| compound | theory | remark | bond dissociation energy at 0 K [eV] |
|---|---|---|---|
| gas-phase dissociation InMeF → InF + CH3 | r2SCAN-D4//ωB97X-D3(BJ) | not checked against measurements | 0.50 |